First-principles data

At the r²SCAN level, tetragonal BPt5Sc [P4/mmm, No. 123] shows a unscreened plasma energy of free electrons of 5.27 eV, a least unscreened plasma energy over polarisations of 5.18 eV, a lowest plasmon of 23.88 eV, a sunlight absorbed by an opaque piece of 44 %, a daylight through a 10 nm film of 17 % and a width of hyperbolic range of 0.00 eV. At the r²SCAN level, trigonal CGaHfNb [P-3m1, No. 164] shows a unscreened plasma energy of free electrons of 3.02 eV, a least unscreened plasma energy over polarisations of 2.90 eV, a lowest plasmon of 18.47 eV, a sunlight absorbed by an opaque piece of 47 %, a daylight through a 10 nm film of 23 % and a width of hyperbolic range of 0.00 eV. At the r²SCAN level, tetragonal Ga4Pt3Y [P4/mmm, No. 123] shows a unscreened plasma energy of free electrons of 6.06 eV, a least unscreened plasma energy over polarisations of 5.17 eV, a lowest plasmon of 15.00 eV, a plasmonic quality −ε1/ε2 at 633 nm of 1.2, a sunlight absorbed by an opaque piece of 30 % and a daylight through a 10 nm film of 41 %. At the r²SCAN level, tetragonal Ba2Cu3Ge4Zn [P-4m2, No. 115] shows a unscreened plasma energy of free electrons of 4.78 eV, a least unscreened plasma energy over polarisations of 3.12 eV, a lowest plasmon of 12.38 eV, a plasmonic quality −ε1/ε2 at 633 nm of 0.32, a sunlight absorbed by an opaque piece of 42 % and a daylight through a 10 nm film of 45 %. At the r²SCAN level, tetragonal InMg2SrZn [I4mm, No. 107] shows a unscreened plasma energy of free electrons of 5.96 eV, a least unscreened plasma energy over polarisations of 5.89 eV, a lowest plasmon of 10.75 eV, a plasmonic quality −ε1/ε2 at 633 nm of 0.83, a sunlight absorbed by an opaque piece of 32 % and a daylight through a 10 nm film of 34 %. According to r²SCAN, orthorhombic Al2Au5La [Immm, No. 71] has a unscreened plasma energy of free electrons of 4.88 eV, a least unscreened plasma energy over polarisations of 4.47 eV, a lowest plasmon of 10.58 eV, a plasmonic quality −ε1/ε2 at 633 nm of 0.93, a sunlight absorbed by an opaque piece of 32 % and a daylight through a 10 nm film of 31 %. At the r²SCAN level, tetragonal Co2Ni4Zr [I4/mmm, No. 139] shows a unscreened plasma energy of free electrons of 3.90 eV, a least unscreened plasma energy over polarisations of 3.82 eV, a lowest plasmon of 13.70 eV, a plasmonic quality −ε1/ε2 at 633 nm of 0.17, a sunlight absorbed by an opaque piece of 34 % and a daylight through a 10 nm film of 16 %. According to r²SCAN, tetragonal GaPdY2 [P4/mmm, No. 123] has a unscreened plasma energy of free electrons of 3.87 eV, a least unscreened plasma energy over polarisations of 3.30 eV, a lowest plasmon of 11.54 eV, a plasmonic quality −ε1/ε2 at 633 nm of 0.15, a sunlight absorbed by an opaque piece of 43 % and a daylight through a 10 nm film of 30 %. At the r²SCAN level, rhombohedral Cu2Mg4Pt [R-3m, No. 166] shows a unscreened plasma energy of free electrons of 5.90 eV, a least unscreened plasma energy over polarisations of 5.15 eV, a lowest plasmon of 11.98 eV, a plasmonic quality −ε1/ε2 at 633 nm of 0.78, a sunlight absorbed by an opaque piece of 29 % and a daylight through a 10 nm film of 25 %. At the r²SCAN level, tetragonal Al2GaSrZn [I4mm, No. 107] shows a unscreened plasma energy of free electrons of 4.82 eV, a least unscreened plasma energy over polarisations of 2.54 eV, a lowest plasmon of 12.89 eV, a sunlight absorbed by an opaque piece of 43 %, a daylight through a 10 nm film of 14 % and a width of hyperbolic range of 0.28 eV. At the r²SCAN level, hexagonal AsNdPd [P63/mmc, No. 194] shows a unscreened plasma energy of free electrons of 1.99 eV, a least unscreened plasma energy over polarisations of 1.27 eV, a lowest plasmon of 13.66 eV, a sunlight absorbed by an opaque piece of 53 %, a daylight through a 10 nm film of 28 % and a width of hyperbolic range of 0.00 eV. According to r²SCAN, U2PtAl3 [P63/mmc] has a unscreened plasma energy of free electrons of 2.29 eV, a least unscreened plasma energy over polarisations of 2.10 eV, a lowest plasmon of 15.88 eV, a plasmonic quality −ε1/ε2 at 633 nm of 0.06, a sunlight absorbed by an opaque piece of 41 % and a daylight through a 10 nm film of 20 %. According to r²SCAN, orthorhombic Al6Pd5Pt [Immm, No. 71] has a unscreened plasma energy of free electrons of 7.37 eV, a least unscreened plasma energy over polarisations of 7.20 eV, a lowest plasmon of 19.06 eV, a plasmonic quality −ε1/ε2 at 633 nm of 4.2, a sunlight absorbed by an opaque piece of 26 % and a daylight through a 10 nm film of 71 %. According to r²SCAN, Sc2Mg2Cu2AgZn [P-4m2] has a unscreened plasma energy of free electrons of 4.96 eV, a lowest plasmon of 12.45 eV, a plasmonic quality −ε1/ε2 at 633 nm of 0.71, a sunlight absorbed by an opaque piece of 35 %, a daylight through a 10 nm film of 46 % and a width of hyperbolic range of 0.00 eV. At the r²SCAN+rVV10 level, monoclinic BaBi2CuPt [P21/m, No. 11] shows a unscreened plasma energy of free electrons of 3.61 eV, a least unscreened plasma energy over polarisations of 2.63 eV, a lowest plasmon of 11.52 eV, a sunlight absorbed by an opaque piece of 48 %, a daylight through a 10 nm film of 34 % and a width of hyperbolic range of 0.00 eV. At the r²SCAN level, tetragonal Au4BaLa [I-4m2, No. 119] shows a unscreened plasma energy of free electrons of 3.41 eV, a least unscreened plasma energy over polarisations of 3.20 eV, a lowest plasmon of 7.95 eV, a plasmonic quality −ε1/ε2 at 633 nm of 0.13, a sunlight absorbed by an opaque piece of 46 % and a daylight through a 10 nm film of 34 %. At the r²SCAN level, monoclinic MnNi3 [C2/m, No. 12] shows a unscreened plasma energy of free electrons of 5.95 eV, a least unscreened plasma energy over polarisations of 5.43 eV, a lowest plasmon of 11.31 eV, a plasmonic quality −ε1/ε2 at 633 nm of 0.27, a sunlight absorbed by an opaque piece of 35 % and a daylight through a 10 nm film of 23 %. At the r²SCAN level, tetragonal HfSc5Zn4 [P4/mmm, No. 123] shows a unscreened plasma energy of free electrons of 3.40 eV, a least unscreened plasma energy over polarisations of 1.95 eV, a lowest plasmon of 13.93 eV, a sunlight absorbed by an opaque piece of 46 %, a daylight through a 10 nm film of 30 % and a width of hyperbolic range of 0.00 eV. According to r²SCAN, YCuAs2 [P4/nmm] has a unscreened plasma energy of free electrons of 5.31 eV, a least unscreened plasma energy over polarisations of 1.19 eV, a lowest plasmon of 16.96 eV, a sunlight absorbed by an opaque piece of 46 %, a daylight through a 10 nm film of 37 % and a width of hyperbolic range of 0.99 eV. According to r²SCAN, orthorhombic AuGa4Sr [Cmcm, No. 63] has a unscreened plasma energy of free electrons of 4.93 eV, a least unscreened plasma energy over polarisations of 4.39 eV, a lowest plasmon of 12.81 eV, a plasmonic quality −ε1/ε2 at 633 nm of 0.56, a sunlight absorbed by an opaque piece of 29 % and a daylight through a 10 nm film of 17 %. At the r²SCAN level, orthorhombic CoPt [Pmma, No. 51] shows a unscreened plasma energy of free electrons of 6.22 eV, a least unscreened plasma energy over polarisations of 5.85 eV, a plasmonic quality −ε1/ε2 at 633 nm of 0.35, a sunlight absorbed by an opaque piece of 33 %, a daylight through a 10 nm film of 15 % and a mean interband ε2 from 800 to 2500 nm of 35. At the r²SCAN level, orthorhombic GaLa6Si2 [Immm, No. 71] shows a unscreened plasma energy of free electrons of 1.59 eV, a least unscreened plasma energy over polarisations of 1.29 eV, a lowest plasmon of 12.29 eV, a plasmonic quality −ε1/ε2 at 633 nm of 0.13, a sunlight absorbed by an opaque piece of 41 % and a daylight through a 10 nm film of 23 %. At the r²SCAN level, HfNiRhPd [Pmmm] shows a unscreened plasma energy of free electrons of 4.19 eV, a least unscreened plasma energy over polarisations of 3.91 eV, a lowest plasmon of 9.58 eV, a sunlight absorbed by an opaque piece of 46 %, a daylight through a 10 nm film of 12 % and a width of hyperbolic range of 0.00 eV. At the r²SCAN level, monoclinic Mo3Nb2Ti2 [C2/m, No. 12] shows a unscreened plasma energy of free electrons of 4.77 eV, a least unscreened plasma energy over polarisations of 4.27 eV, a lowest plasmon of 10.63 eV, a plasmonic quality −ε1/ε2 at 633 nm of 0.16, a sunlight absorbed by an opaque piece of 34 % and a daylight through a 10 nm film of 16 %.